Computed values

| formula | theory | remark | thermal conductivity at 300 K [W m-1 K-1] | thermal conductivity (electronic, 300 K) [W m-1 K-1] | κph at 300 K [W m-1 K-1] |
|---|---|---|---|---|---|
| melt-quenched amorphous Zr72Ti18N10 | r²SCAN | a learned potential made the glass; some cells are partly ordered; this method failed its lab check | 4.73 | 4.17 | 0.55 |